According to DFT (LDA), MgO2Sn (Cm) has an electron effective mass of 0.46 m_e.

At the DFT-PBEsol level, AlNb2O8Sc (C222) (remark: doubtful) shows a hole mass (harmonic mean over directions) of 3.608 m_e.

At the DFT-PBEsol level, RuSiZr (P-62m) (+4.5% shear strain between [1-100] and [11-20]) shows a density of states within about 0.2 eV of the Fermi level of 0.450 states/eV per atom, an energy relative to the unstrained cell of 11.49 meV/atom and a shear stress of 5.169 GPa.

At the PBE+D3(BJ) level, MgZn3Sn2Si2N8 (C2) (+2.4% uniaxial strain along [100], other dimensions held) shows a theoretical band gap of 1.42 eV.